1. ordered Sn$_{0.5}$Ge$_{0.5}$Se [Pmc2$_{1}$, no. 26]: HSE06 theoretical least direct gap 1.42 eV
2. RbMo3O9 [C2]: HSE06 magnetic moment 0.00 μB/atom
3. BaSrZrNbO$_{6}$ [R$\bar{3}$, no. 148]: HSE06 theoretical least direct gap 2.32 eV
4. MgMo$_{3}$F$_{20}$ [C2/m, no. 12]: r2SCAN+U+rVV10 formation energy -2.67 eV/atom
5. Ni$_{3}$Ge$_{5}$Si [P3m1, no. 156]: r2SCAN density 7.02 g/cm³, energy above competing phases 98 meV/atom, cohesive energy 4.36 eV/atom, states at Fermi level 0.33 per eV per atom
6. CuBeGaSe$_{3}$ [P2$_{1}$, no. 4], (100) surface plane, slab: large: the study of adsorption in HSE06 (starting from r2SCAN+rVV10's structures) adsorption energy of CO by HSE06 -0.54 eV
7. NiPd$_{2}$AlSi$_{2}$ [Pnma, no. 62]: r2SCAN magnetic moment 0.00 μB/atom
8. CsRb$_{2}$CaH$_{5}$ [Immm, no. 71]: r2SCAN+rVV10 volume 23.0 Å³/atom
9. indium(I) tetrafluoroborate (InBF$_{4}$) [Pnma, no. 62], (110) surface plane: r2SCAN+rVV10 (remark: perhaps lowered by a distortion) surface energy 0.19 J/m2
10. Mg$_{2}$Zn$_{2}$PBr$_{5}$ [P2$_{1}$/m, no. 11]: r2SCAN shear modulus 15 GPa, Young's modulus 39 GPa
11. Ag$_{2}$Mg$_{3}$Cd$_{2}$I$_{12}$ [P2/m, no. 10], (111) surface plane: r2SCAN surface energy 0.11 J/m2
12. Co3Bi2S2 [I213]: r2SCAN+rVV10 density 8.95 g/cm³, cohesive energy 3.92 eV/atom, states at Fermi level 0.40 per eV per atom
13. chalcopyrite GaAs$_{0.5}$P$_{0.5}$ [I$\bar{4}$2d, no. 122]: r2SCAN shear modulus 53 GPa, Young's modulus 130 GPa
14. MgHg$_{2}$ZnSe$_{4}$ [I$\bar{4}$, no. 82]: r2SCAN+rVV10 formation energy -0.67 eV/atom
15. TiMoB$_{3}$ [Cmcm, no. 63]: r2SCAN magnetic moment 0.00 μB/atom
16. Rb$_{3}$ScAs$_{2}$ [Ibam, no. 72]: HSE06 theoretical band gap 1.19 eV
17. Cs$_{3}$K(TeO$_{3}$)$_{2}$ [P$\bar{1}$, no. 2], (100) surface plane: r2SCAN+rVV10 (remark: about 0.7 eV less on a face of like energy) semilocal electron affinity 1.10 eV, semilocal ionisation energy 4.80 eV
18. LaYO$_{2}$(CN$_{2}$) [Pbam, no. 55], (113) surface plane: r2SCAN+rVV10 semilocal electron affinity 1.72 eV, semilocal ionisation energy 5.27 eV
19. Hf$_{5}$O$_{9}$S [P2$_{1}$/c, no. 14]: r2SCAN magnetic moment 0.00 μB/atom
20. Cs2RbCuF6 [Fm-3m]: r2SCAN+U shear modulus 17 GPa, Young's modulus 45 GPa
21. Mn$_{2}$Pd$_{5}$Sn [Pbam, no. 55]: r2SCAN bulk modulus 150 GPa
22. Be$_{2}$GaGe$_{2}$N$_{5}$ [Cmc2$_{1}$, no. 36]: HSEsol theoretical least direct gap 3.84 eV, theoretical band gap with spin-orbit coupling 3.85 eV, density 5.33 g/cm³, energy above competing phases 35 meV/atom
23. Na$_{3}$PtAu$_{2}$Sn$_{3}$ [P$\bar{6}$2m, no. 189], (10$\bar{1}$0) surface plane, slab: large: the study of adsorption in HSE06+D4 (starting from r2SCAN's structures) adsorption energy of H by HSE06+D4 -0.13 eV, adsorption energy of CH3 by HSE06+D4 0.58 eV, adsorption energy of H less that of CH3 by HSE06+D4 -0.70 eV
24. Ni7H8 [Fm-3m]: r2SCAN shear modulus 78 GPa, Young's modulus 206 GPa
25. Cd$_{3}$Zn$_{7}$Al$_{4}$Se$_{15}$ [P1, no. 1], NSP calculation: r2SCAN formation energy -0.85 eV/atom
26. ZrP2 [I4/mcm], (100) surface: r2SCAN surface energy 1.47 J/m2
27. BaLaCuTe3 [Pnma], neutral Te vacancy, Te-rich: r2SCAN formation energy 3.58 eV
28. Ac$_{3}$AlO$_{6}$ [Cmc2$_{1}$, no. 36]: r2SCAN hole self-trapping energy 0.61 eV, depth of the self-trapped hole's level 1.80 eV
29. Nb$_{2}$OsB$_{2}$ [P4/mnc, no. 128], (101) surface plane: r2SCAN surface energy 2.72 J/m2
30. Ge15TeO32 [C2]: r2SCANh theoretical band gap 2.24 eV
31. B2 TiRu [Pm$\bar{3}$m, no. 221], (110) surface plane, slab: large: BEEF-vdW, on RPBE's structures adsorption energy of H by BEEF-vdW -0.79 eV
32. V$_{2}$Fe [I4/mmm, no. 139]: r2SCAN shear modulus 80 GPa, Young's modulus 200 GPa